Calculated properties

the bond scission of adsorbed CH₃CH that gives CH₃C* and H* on molybdenum (110) was studied in rev-vdW-DF2 (remark: not checked against measurements), where its ΔE of reaction with adsorbates at infinite separation equals -0.75 eV.

Within rev-vdW-DF2//r2SCAN+rVV10, the reaction Ge-H* + SiH3Me → Ge-SiH2Me* + H2 (SiH3Me = methylsilane) on H-capped germanium (100)-(2×1) surface, one H on each atom of the dimers (1.28 nm² cell) (remark: not checked against measurements; other bonds change too) is found to have a ΔEr for forming the adsorbed products from the non-interacting reactants of -0.43 eV, an overall energy change of reaction from isolated reactants to isolated products of -0.38 eV and a gaseous product desorption energy of 0.04 eV.

Within rev-vdW-DF2, H loss from cyclo[C(CHC)CH(O)CHCCHCH]* to the surface, giving cyclo[C(CHC)CH(O)CHCCCH]* + H*, on Ru(101̄1) (remark: not checked against measurements) is found to have a ΔE of reaction with adsorbates at infinite separation of 0.00 eV.

Within rev-vdW-DF2, the reaction Ir(CH2CHCH2)(CO)3* → Ir(CH2CCH2)(CO)3* + H* on Ir(111) (remark: this method puts whole depositions too far uphill; a bond is so stretched that an adsorbate may be little more than its pieces; a ligand is bound by another atom than usual) is found to have a ΔE of reaction with adsorbates at infinite separation of -0.28 eV.

The reaction OH* + aniline → NHPh* + H2O on hydroxylated α-cristobalite SiO₂(101) (4.9 single silanols/nm²) (1.63 nm² cell) was studied in rev-vdW-DF2//r2SCAN+rVV10 (remark: not checked against measurements), where its ΔEr for forming the adsorbed products from the non-interacting reactants equals 0.08 eV, its overall energy change of reaction from isolated reactants to isolated products equals 0.67 eV, its E(separated products) − E(separated reactants), with the surface annealed equals 0.16 eV and its gaseous product desorption energy equals 0.59 eV.

The reaction Mo(cht)(CO)3 → Mo(cht)(CO)2* + CO (Mo(cht)(CO)3 = tricarbonyl(cycloheptatriene)molybdenum) at a full inhibitor layer of butanal (bound by butanal → C4H8O*; 0.9 per nm²) on amorphous Si3N4 with 4.3 NH2 and 4.3 NH per nm² (1.16 nm² cell) was studied in optB88-vdW//r2SCAN+rVV10 (remark: not checked against measurements; its edge-sharing tetrahedra may be unusually reactive; one patch of a glass that a learned potential made; the slab has a lower form), where its ΔEr for forming the adsorbed products from the non-interacting reactants equals -0.23 eV and its overall energy change of reaction from isolated reactants to isolated products equals 0.07 eV.

Within PBE0-D3(BJ) on r2SCAN+rVV10 geometries, the reaction Si-O + HF → Si-F + H-O of one molecule with one Si-O bond in Si₄₄O₆₆ model of amorphous SiOₓ with x = 1.5 (at one 1.64 Å bond picked as typical, with the attacked Si bonded to 4 O, and the leaving O to 2 Si at an angle of 124° to the bond) (remark: the same calculation in r2SCAN+rVV10 missed its lab check on reaction energies; the glass is a bond-switching model) is found to have an E(product) − E(empty glass) − E(free molecule) of 0.41 eV.

the elementary step WOF₄* + B* → WOF₃* + BF* on W(110) was studied in rev-vdW-DF2 (remark: this method puts whole depositions too far uphill), where its ΔE of reaction with adsorbates at infinite separation equals -1.19 eV.

Within rev-vdW-DF2, the dissociation step SiI₃CH₃(a) → CH₃(a) + SiI₃(a) on the Si-terminated C49-TiSi₂(021) slab (bulk cell with a < c < b) (remark: not checked against measurements; the surface itself rearranges; an adsorbate has partly split) is found to have a ΔE of reaction with adsorbates at infinite separation of -1.06 eV.

Within r2SCAN+rVV10//rev-vdW-DF2, the bond scission of adsorbed CH₂ that gives CH* and H* on rhodium (111) (remark: not checked against measurements; the slab's lower magnetic state isn't used) is found to have a ΔE of reaction with adsorbates at infinite separation of -0.65 eV.

The etch step *Zr + *OH + HBr(g) → *Zr-Br + H2O(g) (HBr turning OH into H2O; once the site has reacted with 1 HBr) on adsorbate-free m-ZrO₂(1̄11) (1.33 nm² cell) was studied in RPBE//r2SCAN+rVV10 (remark: not checked against measurements; other bonds change too), where its minimum ΔE_rxn over the sites sampled (separated reactants → separated products) equals -0.24 eV.

The reaction Si-N + H2O → Si-OH + H-N of one molecule with one Si-N bond in SiN:H (Si-rich, amorphous, H content 13 at.%, model Si₅₂N₅₆H₁₆) (lowest found in a search over such bonds) was studied in r2SCAN on r2SCAN+rVV10 geometries (remark: the same calculation in r2SCAN+rVV10 missed its lab check on reaction energies; the glass is a bond-switching model; includes a lasting rearrangement of the glass), where its E(product) − E(empty glass) − E(free molecule) equals -1.06 eV.